Computed values

amorphous HfO2 surface with an OH density of 6.7 nm⁻², tetrakis(dimethylamido)molybdenum adsorbed, slab cell with a surface area of 1.19 nm² by r2SCAN+rVV10 (remark: a structure isn't fully relaxed; one patch of a glass that a learned potential made) => shortest distance from the molecule's N to the surface's Hf 2.36 Å, shortest distance from the molecule's Mo to the surface's O 2.24 Å, shortest distance from the molecule's N to the surface's H 1.73 Å, elongation of the molecule's most stretched Mo-N bond on adsorption 14 %, net Bader charge of the adsorbed molecule 0.05 e